## Sr₂RhPdBi₄ in Amm2
r²SCAN+rVV10 results
CIELAB lightness L*: 74
CIELAB a*: 4
b*: 6
metric chroma C*ab: 7

## Ni₇AlAs₂ in I4/mmm
r2SCAN results
CIELAB lightness L*: 83
CIELAB a*: -2
b*: 10
metric chroma C*ab: 10

## MgAgAl₃ in P1̄
r2SCAN results
CIELAB lightness L*: 92
CIELAB a*: 0.00
b*: -1
metric chroma C*ab: 1

## HfCuZn₁₁ in C2/m
r2SCAN results
CIELAB lightness L*: 80
CIELAB a*: 1
b*: -3
metric chroma C*ab: 3